According to DD-PBE0 on HSE06 geometries, a nearest-neighbor V_Ge–V_Si pair in zincblende Si₀.₅Ge₀.₅ (atomically ordered alloy, Q = -1, spin state S = 1/2, point symmetry ≈ C1) (remark: the ground state is unsure; sensitive to the k-mesh) has a net unpaired spin on all germanium atoms combined of 0.61 electrons and a net unpaired spin on all silicon atoms combined of 0.39 electrons.
According to GGA-PBEsol, perovskite-type SrTiO₃ ((111) film clamped to the lattice of LaNiO3, space group C2/m, pseudocubic axes a ≤ b ≤ c) (remark: the same calculation in r2SCAN+rVV10 missed its lab check; r2SCAN+rVV10 missed a lab check of how strain shifts anatase's soft mode; omits the quantum motion that keeps real SrTiO3 non-polar) has a soft-mode frequency along the a axis of 67 cm^-1, a soft-mode wavenumber along b of 67 cm^-1, a soft phonon frequency for polarization along c of 67 cm^-1, a soft-mode dielectric strength normalised to the sum over all polar phonons (E ∥ a) of 0.62, a ratio of the soft-mode dielectric strength to the ionic permittivity along b of 0.50 and a relative weight of the soft mode in the phonon part of the permittivity (E ∥ c) of 0.50.
At the ωB97M-V//ωB97X-D3(BJ) level, dissociative ionization of gas-phase HfCl₂(OH)₂ by electron impact to give HfCl(OH)₂⁺ + Cl + 2e⁻ (remark: not checked against measurements) shows a thermochemical threshold at 0 K of 12.21 eV.
At the r2SCAN-D4//ωB97X-D3(BJ) level, the gas-phase dissociative electron attachment e⁻ + CClBr2I → CClBr2 + I⁻ (remark: not checked against measurements) shows a thermochemical threshold at 0 K of -1.57 eV.
According to harmonic transition-state theory on RPBE//rev-vdW-DF2, the SiF₂CH₃_ads → SiFCH₃_ads + F_ads step on the Ru/Si-terminated surface of CsCl-type RuSi(110) has a log10 of the rate constant of the forward reaction in s⁻¹ at 200 °C of 4.6, a log10 of the rate constant of the forward reaction in s⁻¹ at 300 °C of 6.0, a log10 of the rate constant of the forward reaction in s⁻¹ at 400 °C of 7.0 and a log10 of the reverse rate coefficient in s⁻¹ per surface site at 300 °C, for unit coverages of the reacting species of 10.7.
At the LAK on r2SCAN geometries level, an O atom (bonded to 2 In and 1 Ga; 2.98 Å from the defect) at an O vacancy holding one H (charge +1; as H on metal; the missing O was bonded to 2 In and 1 Ga; nearest metals Ga at 1.8 Å, In at 2.2 Å, In at 3.0 Å, Ga at 3.7 Å and Ga at 3.7 Å) in amorphous InGaZnO4 (remark: such values missed their lab check; a learned potential made the glass) shows a ¹⁷O NMR quadrupolar coupling parameter C_Q of 4.78 MHz.
According to scalar-relativistic PBE0, an isolated pair of neutral He and Pt atoms (lowest electronic state found, head-on collision, by centre-of-mass energy) (remark: not checked against measurements) has a distance of closest approach r_0 at E = 300 eV of 0.4754 Å, a distance of closest approach r_0 at E = 1000 eV of 0.3029 Å and a distance of closest approach r_0 at E = 3000 eV of 0.1854 Å.
At the transition-state theory on optB88-vdW//r2SCAN+rVV10 level, the reaction Hf(NMe2)4 → C8H23HfN4* + H* (by C-H scission; Hf(NMe2)4 = tetrakis(dimethylamido)hafnium) at a full inhibitor layer of chlorotrimethylsilane (bound by SiMe3Cl → SiC3H8Cl* + ½ H2; 1.9 per nm²) on bare Ru(0001) (1.57 nm² cell, gas at 10 Pa) (remark: not checked against measurements; an unconfirmed saddle; assumes that the H is carried off; other bonds change too; the inhibitors move aside, over an unknown barrier; with estimated vibrations) shows a log10 of the site-normalised net rate (s⁻¹) at 150 °C, parallel reactions not considered of 4.1, a log10 of the site-normalised net rate (s⁻¹) at 250 °C, parallel reactions not considered of 4.1 and a log10 of the site-normalised net rate (s⁻¹) at 350 °C, parallel reactions not considered of 4.0.
At the GGA-PBEsol level, α-PbO2-type TiO2 with 2 Er for Ti and 1 O vacancy in 8 formula units (lowest arrangement found, stress-free) (remark: the same calculation in r2SCAN+rVV10 missed its lab check; the α-PbO2-type cell is probably only metastable; the α-PbO2-type cell is partly reconstructed; these methods wrongly put other TiO2 phases below rutile; the α-PbO2-type cell's phonons weren't tested) shows a total energy with respect to the rutile phase of -77.2 meV per formula unit.
According to r²SCAN, β-Ga2O3 (C2/m) with Br on 5.56% of the O sites (3.2×10²¹ cm⁻³) (periodic array of neutral dopants, site beside 3 Ga (1 of them tetrahedral), at the undoped r2SCAN lattice, no spin-orbit coupling) (remark: not checked against measurements; forms that distort the whole host were lower) has a Fermi level position with respect to the conduction band edge (E_F − E_c) of 1.757 eV.
At the ωB97M-V without VV10//ωB97X-D3(BJ) level, gaseous SiOF2 (name: difluorooxosilicon) (remark: not checked against measurements) shows a mean static electronic polarisability of 3.93 Å3.
According to LAK on r2SCAN geometries, an O atom (bonded to 2 In and 2 Ga at 1.92 to 2.39 Å) in In-Ga-Zn oxide (amorphous, 4:2:3 metal atomic ratio) (quenched, defect-free, sample ID 4) (remark: such values missed their lab check; a learned potential made the glass) has a ¹⁷O NMR quadrupolar coupling parameter C_Q of 2.29 MHz.
According to scalar-relativistic r2SCAN, a neutral H atom interacting with a neutral In atom in vacuum (stationary H atom bombarded by In at the stated lab energy, classical treatment, repulsive wall only, lowest state found) (remark: not checked against measurements) has a stopping cross section due to elastic nuclear collisions at 11491 eV of 220 eV Å², a stopping cross section due to elastic nuclear collisions at 34472 eV of 316 eV Å², a stopping cross section due to elastic nuclear collisions at 114907 eV of 389 eV Å² and a stopping cross section due to elastic nuclear collisions at 344720 eV of 373 eV Å².
According to ωB97M-V/SMD//B3LYP-D4, the third transition state in the aqueous cleavage of the In-O bond of In(OH)2(H2O)-OZn(OH)(H2O)2 (a cluster model of an oxide of In, Ga, Zn or Sn, such as IGZO or ITO) by HF with H3O⁺ (3 further explicit waters, etchant at 1 mol/L, its parts already together, a path on which the metal first binds the new group; at this point: In-O breaks) has a Wiberg bond index of the In–O bond to the leaving group of 0.06, a central In atomic charge (IAO) of 1.62 e and an IAO atomic charge on the departing O atom of -0.82 e.
According to harmonic transition-state theory on r2SCAN+rVV10//rev-vdW-DF2, *MoCl₅ → *MoCl₄ + *Cl on C₂H₅*-precovered Mo(110), 3.6 C₂H₅* nm⁻² (in-plane cell area 1.12 nm²) (remark: the same calculation in rev-vdW-DF2 missed its lab check on clean surfaces' barriers; the layer rearranges into a higher form than its reference, and a lower one may exist; it may split as it lands; only an estimate, as no saddle converged; may be too fast, as any rise to the separated fragments isn't counted; further bonds break past the saddle) has a log10 of the rate constant of the forward reaction in s⁻¹ at 200 °C of 10.8, a log10 of the rate constant of the forward reaction in s⁻¹ at 300 °C of 11.0 and a log10 of the rate constant of the forward reaction in s⁻¹ at 400 °C of 11.2.
At the rev-vdW-DF2 level, a single I-for-Rh substitution 2.3 Å under the mixed Al–Rh termination of RhAl(110) (remark: metastable, as a structure with a displaced host atom lies over 1 eV lower) shows a signed vertical distance of I above the clean slab's top atoms of -1.62 Å, a shift of I from its lattice site of 0.64 Å, a minimum I–Rh interatomic distance of 2.62 Å, a minimum I–Al interatomic distance of 2.78 Å, a Bader effective charge of I of -0.56 e and a largest shift in a host atom's position of 0.74 Å.